| crystal | space group | system | theory | result |
|---|---|---|---|---|
| orthorhombic Al₃Te₃I | Pnma | at 300 kelvin | r2SCAN+rVV10 | v_median of heat carriers along the axis of smallest κ 0.91 km s⁻¹; median τ_ph (heat carriers, lowest-κ direction) 27 ps |
| HgAs2O6 | P-31m | at 600 K | DFT (r2SCAN) | v_median of heat carriers along the axis of smallest κ 1.8 km s⁻¹; median τ_ph (heat carriers, lowest-κ direction) 4.0 ps |
| tetragonal Bi₂TmO₄I | P4/mmm | at 600 kelvin | DFT (r2SCAN) | median heat-carrier speed in the most thermally conductive direction 1.7 km s⁻¹; median lifetime of heat-carrying phonons along the direction of highest thermal conductivity 3.7 ps |
| orthorhombic ZrGe₂ | Cmcm | at 300 kelvin | DFT (r2SCAN) | v_median of heat carriers along the axis of smallest κ 2.1 km s⁻¹; median τ_ph (heat carriers, lowest-κ direction) 16 ps |